DFT (PBEsol) gives the band of the antisymmetric Mo-Cl stretch of Cl bonded to Hf and Mo (one mode per cell) at the reacting site after the step O-H* + MoOCl4 → O-MoOCl3* + HCl on hydroxylated monoclinic HfO2(-111), with 2.3 terminal OH and 2.3 bridging OH per nm² (1.3 nm² cell) (remark: not checked against measurements; other bonds also changed, which the equation doesn't show; the product may have lower forms; less sure, as it couples to atoms that were held; rough, from few k-points) an infrared intensity (per cell, summed over both in-plane directions) of 140 km/mol.
rev-vdW-DF2//r2SCAN+rVV10 predicts that the reaction Al(CH3)3(g) → Al(CH3)2* + CH3* (dissociative adsorption; Al(CH3)2 goes to the Al rest atom and CH3 to the Al adatom) at an adatom and the nearest rest atom (bare Al and bare Al) on clean 2×2-reconstructed AlN(0001) with aluminum adatoms (periodic cell with a 1.00 nm² cross section) (remark: not checked against measurements) has an adsorption energy before reaction (negative if bound) of -1.87 eV.
HSE06 hybrid DFT predicts that lanthanum-site silicon in A-lanthanum oxide (spin magnetic moments of 1 and 0 μB in charge states 0 and -1, respectively, metastable in charge state -1) (remark: one charge is never the lowest (negative U); depends on the cell's size) has a transition level above valence band (0/-1) of 4.85 eV and a transition level below conduction band (0/-1) of 0.38 eV.
r2SCAN+rVV10 gives the reaction WF5* → WF4* + F* (further dissociation; following WF6 → WF5* + F*; the grafted W is bonded to five Co of the surface) on bare Co(0001) surface (0.84 nm² slab cell) (remark: not checked against measurements) an activation barrier of 0.08 eV and a reverse barrier of 0.35 eV.
r2SCAN on HSE06 geometries gives the lithium–fluorine complex (Li_Zn–Fᵢ) in IGZO (InGaZnO₄) [P2/m, monoclinic] (Ga and Zn ordered in rows, charge +1, spin 3/2, about C1 symmetry, nucleus: Zn with 4 O at 1.94 to 1.98 Å, 4.22 Å from the atom with the most spin) a quadrupole coupling eQVzz/h of ⁶⁷Zn of -5.71 MHz and a net spin on the atom (in its Voronoi cell) of 0.018 electrons.
r2SCAN+rVV10//rev-vdW-DF2 gives CH3 adsorbed on Si-terminated PtSi(011) (axes b < a < c) precovered with 3.8 CH3 per nm² (1.58 nm² cell) (remark: the same calculation in rev-vdW-DF2 missed its lab check on clean surfaces) an adsorption energy (negative if bound) of -2.96 eV and a change in adsorption energy from the clean surface (positive if weaker) of 0.12 eV.
r2SCAN+rVV10 predicts that aniline adsorbed on Si(111), with one OH on each top Si atom (molecular adsorbate, areal density 0.87 nm⁻²) (remark: not checked against measurements; an idealized termination) has an adsorption energy (negative if bound) of -0.84 eV.
r2SCAN on HSE06 geometries predicts that the tungsten–yttrium complex (W_Hf–Y_Hf) in HZO (HfZrO₄) [Pc, monoclinic] (polar orthorhombic phase, Hf and Zr in alternate (001) planes, charge 0, spin 1/2, about C1 symmetry, nucleus: Zr with 7 O at 2.03 to 2.27 Å, 3.49 Å from the atom with the most spin) has a net spin on the atom (in its Voronoi cell) of 0.004 electrons.
LAK on r2SCAN geometries gives the P-4m2 phase of InAlP₂ with germanium substituted for 3.12% of its aluminum atoms (3.4×10²⁰ dopants per cm³) (neutral dopants arranged periodically in an ordered alloy, fixed undoped r2SCAN cell, without spin-orbit interaction) (remark: not checked against measurements) a computed mean energy of the minority-spin impurity band in the gap (above the valence band edge) of 2.23 eV, a computed bottom of the minority-spin impurity band in the gap (above the valence band edge) of 2.01 eV, a computed top of the minority-spin impurity band in the gap (above the valence band edge) of 2.30 eV, a filling of the minority-spin impurity band in the gap of 1 %, a share on Ge of the minority-spin impurity band in the gap of 28 % and a share on Ge's neighbors of the minority-spin impurity band in the gap of 40 %.
r2SCAN meta-GGA predicts that a Zn atom (bonded to 3 O; to 4 O without the defect; 3.21 Å from the defect) at interstitial H (charge -1; as a hydroxyl; nearest metals Zn at 2.4 Å, Zn at 2.5 Å, In at 2.9 Å, Zn at 3.0 Å and In at 3.1 Å) in amorphous In-Zn oxide (In:Zn = 1:2) (remark: such values missed their lab check; a learned potential made the glass; it may ionize in a larger cell; metals trap two of the electrons, and in HSE06 such forms are almost never as stable as charge +1; includes a lasting rearrangement of the glass) has a quadrupole coupling C_Q of ⁶⁷Zn of 49.2 MHz and a field-gradient asymmetry η of 0.45.
transition-state theory on HSE06-D3(BJ)//r2SCAN+rVV10 predicts that the reaction OH* + EtOH → OEt* + H2O (surface group's replacement) on (101)-oriented alpha-cristobalite SiO₂ with a silanol number of 4.9 OH/nm2 (all single silanols) (periodic cell with a 1.63 nm² cross section) (remark: not checked against measurements) has a log10 of the rate constant of crossing the barrier in s⁻¹ (from the adsorbed state, 300 °C) of -0.5 and a log10 of the rate constant of crossing the barrier in s⁻¹ (from the adsorbed state, 400 °C) of 1.4.
LAK on r2SCAN geometries predicts that ZnO (space group P6_3mc) doped with 5.9×10²⁰ cm⁻³ of P replacing 1.39% of the Zn atoms (regular array of uncharged dopant atoms, r2SCAN-optimized cell of the undoped host, site point group 3m, spin-orbit effects omitted) (remark: not checked against measurements; the Fermi level is uncertain) has a Fermi level above the conduction band edge of 1.438 eV.
PBE0-D3(BJ)//ωB97X-D3(BJ) predicts that the product complex of the gas-phase ligand exchange Hf(CH3)F3 + Al(CH3)3 → Hf(CH3)2F2 + Al(CH3)2F (singlet) (remark: not checked against measurements) has an enthalpy at 298 K relative to the separated reactants of -116.3 kJ/mol.
G0W0@ωB97X-D3(BJ)//ωB97X-D3(BJ) gives gaseous Ag(NH3) (name: amminesilver) (remark: not checked against measurements) a binding energy of occupied level 1 (counted from the highest, with levels of like energy grouped) of 5.8 eV, a binding energy of occupied level 2 (counted from the highest, with levels of like energy grouped) of 10.2 eV, a binding energy of occupied level 3 (counted from the highest, with levels of like energy grouped) of 10.4 eV, a binding energy of occupied level 4 (counted from the highest, with levels of like energy grouped) of 11.0 eV, a binding energy of occupied level 5 (counted from the highest, with levels of like energy grouped) of 11.1 eV and a binding energy of occupied level 6 (counted from the highest, with levels of like energy grouped) of 12.5 eV.
PBEsol on HSE06 geometries predicts that S on O's site in wurtzite ZnO [P63mc] (charge +1, spin 1/2, about C1 symmetry, nucleus: Zn with 3 O at 1.95 to 1.96 Å and 1 S at 2.27 Å, 2.27 Å from the atom with the most spin) (remark: this charge is never the stable one; not fully relaxed; probably depends on the cell's size; sensitive to the k-mesh; the isotropic part lacks core polarization) has an isotropic ⁶⁷Zn hyperfine coupling a of -3.74 MHz and an axial ⁶⁷Zn hyperfine coupling b (A∥ = a + 2b) of -0.78 MHz.
rev-vdW-DF2 predicts that RuO₃ on the Al/Ru-terminated (110) surface of RuAl (remark: this method missed its lab check on binding energies; some starts fell apart, so it may be short-lived) has a harmonic free energy of adsorption at 10 Pa (200 °C) of -3.97 eV, a harmonic free energy of adsorption at 10 Pa (300 °C) of -3.69 eV and a harmonic free energy of adsorption at 10 Pa (400 °C) of -3.41 eV.